First-principles data

When the Ga vacancy (VGa) in InGaZnO$_4$ in #10 (Ga and Zn ordered in rows, charge 0, spin 1/2, about C1 symmetry, nucleus: O with 1 O at 1.32 Å and 1 In at 2.34 Å, part of the defect and with the most spin) is calculated with hybrid DFT (HSE06) (remark: the state is in doubt), the ¹⁷O principal hyperfine coupling constant (smallest in magnitude) is 37.3 MHz, the oxygen-17 hyperfine interaction tensor eigenvalue with the middle absolute value is 40.2 MHz, the principal component of A(¹⁷O) with the largest absolute value is -232 MHz and the core contribution to the ¹⁷O Fermi contact term is 74.4 MHz.